[r2SCAN meta-GGA] intermetallic Fe3Pt4Al [Pmmm]: ρ_calc = 14.43 g/cm3, energy relative to competing phases = 24 meV atom⁻¹, atomisation energy per atom = 5.55 eV atom⁻¹, total density of states (TDOS) at EF = 0.48 per eV per atom
[r2SCAN meta-GGA] aluminum iridium oxide AlIr2O6 [P321]: ρ_calc = 9.49 g/cm3, energy relative to competing phases = 56 meV atom⁻¹, atomisation energy per atom = 5.39 eV atom⁻¹, total density of states (TDOS) at EF = 0.44 per eV per atom
[r2SCAN meta-GGA] Zr6C3O2 [C2/m]: ρ_calc = 6.74 g/cm3, energy relative to competing phases = -25 meV atom⁻¹, atomisation energy per atom = 7.38 eV atom⁻¹, total density of states (TDOS) at EF = 0.27 per eV per atom
[r2SCAN meta-GGA] KIO4 [I41/a]: ρ_calc = 3.71 g/cm3, energy relative to competing phases = 78 meV atom⁻¹, atomisation energy per atom = 3.00 eV atom⁻¹; vs experimental value: density 3.618 g/cm³ (tetragonal, H0_4)
[DFT-LDA] barium ruthenium boride BaRuB [P4/nmm]: ρ_calc = 5.60 g/cm3, energy relative to competing phases = 22 meV atom⁻¹, total density of states (TDOS) at EF = 1.06 per eV per atom
[r2SCAN meta-GGA] Ca5TeS4 [I4/mmm]: ρ_calc = 3.02 g/cm3, energy relative to competing phases = 66 meV atom⁻¹, atomisation energy per atom = 4.74 eV atom⁻¹
[r2SCAN meta-GGA] Ta2BC [Pmmn]: ρ_calc = 14.25 g/cm3, energy relative to competing phases = 3 meV atom⁻¹, atomisation energy per atom = 8.21 eV atom⁻¹, total density of states (TDOS) at EF = 0.20 per eV per atom
[GGA-PBEsol] intermetallic ZrTiCr4 [P-3m1]: ρ_calc = 6.96 g/cm3, total density of states (TDOS) at EF = 0.66 per eV per atom